Calculated properties

## monoclinic K₂NdP₂S₇ [P2₁/c]
r2SCAN+rVV10 results
dNN(P–S): 2.00 Å
dNN(Nd–S): 2.88 Å
dNN(K–S): 3.20 Å

## monoclinic RhBrCl₂ [C2/m]
r2SCAN+rVV10 results
average Bader volume of Rh: 13.5 Å3
average Bader volume of Br: 29.2 Å3
average Bader volume of Cl: 24.9 Å3